{"compound": "BaCa2Au2", "space_group": "Cmc21", "system": "neutral Ca vacancy (4-fold site), 30-atom cell", "method": "PBEsol", "density of states within about 0.4 eV of the Fermi level [states/eV per atom]": 0.733}
{"compound": "Ta2WSnS8", "space_group": "P1", "system": "N substituting for S (site 4 of 8), 1 in 16", "method": "rVV10", "lattice constant a [Å]": 3.381, "lattice constant b [Å]": 5.853, "lattice constant c [Å]": 12.89, "mean distance from the doped site to its 3 nearest neighbours [Å]": 2.065, "change in volume per atom [%]": -0.041}
{"compound": "ReGaSi", "space_group": "P4/nmm", "system": "(110) surface, 11.2 Å film", "method": "HSEsol", "work function [eV]": 4.35}
{"compound": "Pb8SSe3Te4", "space_group": "R-3m", "system": "neutral vacant Pb site (Va_{Pb}) (next to 3 Se and 3 Te), periodic cell with 32 atoms", "method": "HSE06", "calculated widest gap near the Fermi level [eV]": 0.907, "calculated gap between filled and empty levels [eV]": 0.000}
{"compound": "orthorhombic MgSiN2", "space_group": "Pna21", "system": "Mn-on-Si substitution (Mn_{Si}), sublattice concentration 1/8", "method": "HSE06", "lattice constant a [Å]": 5.322, "lattice constant b [Å]": 6.473, "lattice constant c [Å]": 4.976, "mean distance from the doped site to its 4 nearest neighbours [Å]": 1.849, "change in volume per atom [%]": 1.351}
{"compound": "cubic ZnS", "system": "Co-on-Zn substitution (Co_{Zn}), x_Co = 25%", "method": "MGGAC", "net spin moment of the cell [μB]": 2.997, "largest spin moment on one atom [μB]": 2.589}
{"compound": "MgZn7O8", "space_group": "C2", "method": "TM", "calculated widest gap near the Fermi level [eV]": 0.855, "calculated gap between filled and empty levels [eV]": 0.855}
{"compound": "Ti8Nb2C7N", "space_group": "P1", "system": "near pair", "method": "GFN1-xTB (tight binding)", "interaction energy of the pair (negative for attraction) [eV]": 0.032}
{"compound": "HfPt4S2Se8", "space_group": "Cm", "method": "r2SCAN+D3(BJ)", "lattice constant a [Å]": 13.23, "lattice constant b [Å]": 3.670, "lattice constant c [Å]": 13.78, "density [g/cm³]": 8.229, "mean distance to the nearest neighbour [Å]": 2.482, "β of the conventional cell [°]": 93.56}
{"compound": "Zr4NiZn3", "space_group": "P4/mmm", "method": "SevenNet-0 (machine-learned potential)", "bulk modulus [GPa]": 112}
{"compound": "Co2GaGe2", "space_group": "P-3m1", "method": "MACE-MPA-0 (machine-learned potential)", "remark": "without LO-TO splitting", "highest zone-center phonon [cm⁻¹]": 260}
{"compound": "Hf3PtS8", "space_group": "P2/m", "system": "sheet, 2 layers", "method": "r2SCAN+D3(BJ)", "mean distance to the nearest neighbour [Å]": 2.488, "height between the outermost atoms [Å]": 8.852, "mean spacing of the layers [Å]": 5.902}
{"compound": "SrFeRhAs2 (100) surface", "space_group": "I-4m2", "system": "t_film = 6.0 Å", "method": "PBEsol", "surface energy [J/m²]": 1.31}
{"compound": "RbAlSbH", "space_group": "R3m", "system": "neutral vacant H site (Va_{H}), supercell size: 32 atoms, reference: pure elements", "method": "r2SCAN", "formation energy [eV]": 1.11}
{"compound": "La8SiGeP4Se2", "space_group": "P-1", "method": "optPBE-vdW", "density of states within about 0.4 eV of the Fermi level [states/eV per atom]": 0.359}
{"compound": "Ag3Al", "space_group": "C2/m", "method": "PBEsol", "density of states within about 0.4 eV of the Fermi level [states/eV per atom]": 0.281}